P-type carriers in SrCuBi [No. 194] was studied in r²SCAN with spin–orbit coupling (remark: The undoped crystal's own electrons and holes change the coefficient by 10 μV/K or more up to 10¹⁹ per cm³ at 300 K, up to 10²⁰ at 600 K and up to 10²⁰ at 900 K, and the second set's often at heavier doping and lower temperature too. Those values, of which some even have their sign reversed, hang on the overlap, and on giving electrons and holes the same relaxation time. r2SCAN can close a real gap), where its Seebeck coefficient at 900 K (doping 1e+18 per cm³) equals -20 μV/K, its Seebeck coefficient at 900 K (doping 1e+19 per cm³) equals -15 μV/K and its Seebeck coefficient at 900 K (doping 1e+20 per cm³) equals 32 μV/K.
Holes in Sm4O4Se3 [Amm2] was studied in r²SCAN with spin–orbit coupling, where its Seebeck coefficient at 900 K (doping 1e+18 per cm³) equals 744 μV/K, its Seebeck coefficient at 900 K (doping 1e+19 per cm³) equals 546 μV/K, its Seebeck coefficient at 900 K (doping 1e+20 per cm³) equals 348 μV/K and its Seebeck coefficient at 900 K (doping 1e+21 per cm³) equals 151 μV/K.
Within HSE06 with spin–orbit coupling, holes in CuIn2PS2 [I-4m2] is found to have a Seebeck coefficient at 900 K (doping 1e+18 per cm³) of 664 μV/K, a Seebeck coefficient at 900 K (doping 1e+19 per cm³) of 526 μV/K, a Seebeck coefficient at 900 K (doping 1e+20 per cm³) of 332 μV/K and a Seebeck coefficient at 900 K (doping 1e+21 per cm³) of 154 μV/K.
Within r²SCAN with spin–orbit coupling, electron transport in Cd<sub>5</sub>TeS<sub>4</sub> [No. 119] (remark: The undoped crystal's own electrons and holes change the coefficient by 10 μV/K or more up to 10¹⁸ per cm³ at 900 K, and the second set's often at heavier doping and lower temperature too. Those values hang on the gap, and on giving electrons and holes the same relaxation time. r2SCAN usually makes a gap too narrow. HSE06 gives these bands a gap of 1.21 eV) is found to have a Seebeck coefficient at 900 K (doping 1e+18 per cm³) of -372 μV/K, a Seebeck coefficient at 900 K (doping 1e+19 per cm³) of -205 μV/K and a Seebeck coefficient at 900 K (doping 1e+20 per cm³) of -74 μV/K.
Within HSE06 with spin–orbit coupling, electrons in Zn5TeSe4 [I-4m2] is found to have a Seebeck coefficient at 900 K (doping 1e+18 per cm³) of -383 μV/K, a Seebeck coefficient at 900 K (doping 1e+19 per cm³) of -196 μV/K and a Seebeck coefficient at 900 K (doping 1e+20 per cm³) of -68 μV/K.
Electron transport in C<sub>12</sub>H<sub>8</sub>FeN<sub>10</sub> [No. 12] was studied in HSE06 with spin–orbit coupling (remark: The electrons are so heavy that they may hop rather than move in bands, which the calculation assumes), where its Seebeck coefficient at 900 K (doping 1e+18 per cm³) equals -767 μV/K, its Seebeck coefficient at 900 K (doping 1e+19 per cm³) equals -568 μV/K, its Seebeck coefficient at 900 K (doping 1e+20 per cm³) equals -370 μV/K and its Seebeck coefficient at 900 K (doping 1e+21 per cm³) equals -166 μV/K.
Within r²SCAN with spin–orbit coupling, p-type carriers in Mg<sub>6</sub>Ge<sub>2</sub>Si [No. 71] (remark: The undoped crystal's own electrons and holes change the coefficient by 10 μV/K or more up to 10¹⁹ per cm³ at 600 K and up to 10²⁰ at 900 K, and the second set's often at heavier doping and lower temperature too. Those values, of which some even have their sign reversed, hang on the gap, and on giving electrons and holes the same relaxation time. r2SCAN usually makes a gap too narrow. HSE06 gives these bands a gap of 0.47 eV) is found to have a Seebeck coefficient at 900 K (doping 1e+18 per cm³) of -19 μV/K, a Seebeck coefficient at 900 K (doping 1e+19 per cm³) of 146 μV/K, a Seebeck coefficient at 900 K (doping 1e+20 per cm³) of 287 μV/K and a Seebeck coefficient at 900 K (doping 1e+21 per cm³) of 125 μV/K.
Within HSE06 with spin–orbit coupling, electron transport in NiSiTe [No. 29] is found to have a Seebeck coefficient at 900 K (doping 1e+18 per cm³) of 70 μV/K, a Seebeck coefficient at 900 K (doping 1e+19 per cm³) of 69 μV/K, a Seebeck coefficient at 900 K (doping 1e+20 per cm³) of 61 μV/K and a Seebeck coefficient at 900 K (doping 1e+21 per cm³) of -44 μV/K.
Within r²SCAN with spin–orbit coupling, p-type carriers in Na<sub>3</sub>AgS<sub>2</sub> [No. 72] is found to have a Seebeck coefficient at 900 K (doping 1e+18 per cm³) of 799 μV/K, a Seebeck coefficient at 900 K (doping 1e+19 per cm³) of 601 μV/K, a Seebeck coefficient at 900 K (doping 1e+20 per cm³) of 403 μV/K and a Seebeck coefficient at 900 K (doping 1e+21 per cm³) of 212 μV/K.
Within HSE06 with spin–orbit coupling, electron transport in Ba<sub>3</sub>Bi<sub>2</sub>O<sub>6</sub> [No. 2] is found to have a Seebeck coefficient at 900 K (doping 1e+18 per cm³) of -745 μV/K, a Seebeck coefficient at 900 K (doping 1e+19 per cm³) of -547 μV/K, a Seebeck coefficient at 900 K (doping 1e+20 per cm³) of -349 μV/K and a Seebeck coefficient at 900 K (doping 1e+21 per cm³) of -153 μV/K.
Within HSE06 with spin–orbit coupling, electrons in chalcopyrite LiInTe2 [I-42d] is found to have a Seebeck coefficient at 900 K (doping 1e+18 per cm³) of -612 μV/K, a Seebeck coefficient at 900 K (doping 1e+19 per cm³) of -418 μV/K, a Seebeck coefficient at 900 K (doping 1e+20 per cm³) of -253 μV/K and a Seebeck coefficient at 900 K (doping 1e+21 per cm³) of -131 μV/K.
Within HSE06 with spin–orbit coupling, holes in SrV2O6 [C222] (remark: The holes are so heavy that they may hop rather than move in bands, which the calculation assumes) is found to have a Seebeck coefficient at 900 K (doping 1e+18 per cm³) of 824 μV/K, a Seebeck coefficient at 900 K (doping 1e+19 per cm³) of 626 μV/K, a Seebeck coefficient at 900 K (doping 1e+20 per cm³) of 428 μV/K and a Seebeck coefficient at 900 K (doping 1e+21 per cm³) of 232 μV/K.
Holes in ZnGaAlSe4 [I-4] was studied in r²SCAN with spin–orbit coupling, where its Seebeck coefficient at 900 K (doping 1e+18 per cm³) equals 751 μV/K, its Seebeck coefficient at 900 K (doping 1e+19 per cm³) equals 553 μV/K, its Seebeck coefficient at 900 K (doping 1e+20 per cm³) equals 357 μV/K and its Seebeck coefficient at 900 K (doping 1e+21 per cm³) equals 176 μV/K.
Electron transport in Mg<sub>3</sub>ZnO<sub>4</sub> [No. 47] was studied in r²SCAN with spin–orbit coupling, where its Seebeck coefficient at 900 K (doping 1e+18 per cm³) equals -498 μV/K, its Seebeck coefficient at 900 K (doping 1e+19 per cm³) equals -302 μV/K and its Seebeck coefficient at 900 K (doping 1e+20 per cm³) equals -128 μV/K.
Within HSE06 with spin–orbit coupling, electron transport in zirconia [No. 137] is found to have a Seebeck coefficient at 900 K (doping 1e+18 per cm³) of -654 μV/K, a Seebeck coefficient at 900 K (doping 1e+19 per cm³) of -457 μV/K, a Seebeck coefficient at 900 K (doping 1e+20 per cm³) of -268 μV/K and a Seebeck coefficient at 900 K (doping 1e+21 per cm³) of -145 μV/K.
Electron transport in ilmenite TiSnO<sub>3</sub> was studied in HSE06 with spin–orbit coupling, where its Seebeck coefficient at 900 K (doping 1e+18 per cm³) equals -816 μV/K, its Seebeck coefficient at 900 K (doping 1e+19 per cm³) equals -617 μV/K, its Seebeck coefficient at 900 K (doping 1e+20 per cm³) equals -419 μV/K and its Seebeck coefficient at 900 K (doping 1e+21 per cm³) equals -219 μV/K.
Electron transport in BaPtSi [No. 198] was studied in HSE06 with spin–orbit coupling, where its Seebeck coefficient at 900 K (doping 1e+18 per cm³) equals 16 μV/K, its Seebeck coefficient at 900 K (doping 1e+19 per cm³) equals 16 μV/K, its Seebeck coefficient at 900 K (doping 1e+20 per cm³) equals 16 μV/K and its Seebeck coefficient at 900 K (doping 1e+21 per cm³) equals 7 μV/K.
Within r²SCAN with spin–orbit coupling, p-type carriers in sodium bifluoride [No. 140] is found to have a Seebeck coefficient at 900 K (doping 1e+18 per cm³) of 942 μV/K, a Seebeck coefficient at 900 K (doping 1e+19 per cm³) of 744 μV/K, a Seebeck coefficient at 900 K (doping 1e+20 per cm³) of 546 μV/K and a Seebeck coefficient at 900 K (doping 1e+21 per cm³) of 347 μV/K.
Within r²SCAN with spin–orbit coupling, electron transport in Cu<sub>2</sub>Al<sub>2</sub>TeS<sub>3</sub> [No. 5] is found to have a Seebeck coefficient at 900 K (doping 1e+18 per cm³) of -496 μV/K, a Seebeck coefficient at 900 K (doping 1e+19 per cm³) of -303 μV/K and a Seebeck coefficient at 900 K (doping 1e+20 per cm³) of -148 μV/K.
Within HSE06 with spin–orbit coupling, electron transport in SrMgGe<sub>2</sub>O<sub>6</sub> [No. 15] is found to have a Seebeck coefficient at 900 K (doping 1e+18 per cm³) of -517 μV/K, a Seebeck coefficient at 900 K (doping 1e+19 per cm³) of -321 μV/K and a Seebeck coefficient at 900 K (doping 1e+20 per cm³) of -142 μV/K.
Within r²SCAN with spin–orbit coupling, electrons in Ba3Se2S [Immm] is found to have a Seebeck coefficient at 900 K (doping 1e+18 per cm³) of -641 μV/K, a Seebeck coefficient at 900 K (doping 1e+19 per cm³) of -443 μV/K, a Seebeck coefficient at 900 K (doping 1e+20 per cm³) of -250 μV/K and a Seebeck coefficient at 900 K (doping 1e+21 per cm³) of -92 μV/K.
Within r²SCAN with spin–orbit coupling, electrons in hexagonal LaBr3 [P63/m] (remark: The electrons are so heavy that they may hop rather than move in bands, which the calculation assumes) is found to have a Seebeck coefficient at 900 K (doping 1e+18 per cm³) of -931 μV/K, a Seebeck coefficient at 900 K (doping 1e+19 per cm³) of -733 μV/K, a Seebeck coefficient at 900 K (doping 1e+20 per cm³) of -534 μV/K and a Seebeck coefficient at 900 K (doping 1e+21 per cm³) of -335 μV/K.
P-type carriers in rhombohedral double perovskite Ba<sub>2</sub>BiTaO<sub>6</sub> was studied in r²SCAN with spin–orbit coupling, where its Seebeck coefficient at 900 K (doping 1e+18 per cm³) equals 661 μV/K, its Seebeck coefficient at 900 K (doping 1e+19 per cm³) equals 463 μV/K, its Seebeck coefficient at 900 K (doping 1e+20 per cm³) equals 271 μV/K and its Seebeck coefficient at 900 K (doping 1e+21 per cm³) equals 114 μV/K.
Electron transport in Ca<sub>11</sub>Si<sub>4</sub>O<sub>18</sub>S [No. 139] was studied in r²SCAN with spin–orbit coupling, where its Seebeck coefficient at 900 K (doping 1e+18 per cm³) equals -542 μV/K, its Seebeck coefficient at 900 K (doping 1e+19 per cm³) equals -345 μV/K and its Seebeck coefficient at 900 K (doping 1e+20 per cm³) equals -162 μV/K.